First-principles data

At the DFT (LDA) level, orthorhombic Mo₃VTe₈ (Pmm2, #25) shows a density of states within about 0.4 eV of the Fermi level of 0.447 states/eV per atom and a largest spin moment on one atom of 0.000 μB.
According to OFR2, ZrMn2Pd9 (P4/mmm) (+2.4% uniaxial strain along [100]) has a density of states within about 0.4 eV of the Fermi level of 0.704 states/eV per atom, a spin polarisation near the Fermi level of 4.20 % and a largest spin moment on one atom of 3.957 μB.
According to MGGAC, monoclinic LuY₅Bi₆ (C2/m, #12) has a density of states within about 0.4 eV of the Fermi level of 0.109 states/eV per atom.
At the DFT-r2SCAN level, orthorhombic Ir₂Ni (Cmmm, #65) shows a density of states within about 0.4 eV of the Fermi level of 1.049 states/eV per atom, a spin polarisation near the Fermi level of -8.90 % and a largest spin moment on one atom of 0.698 μB.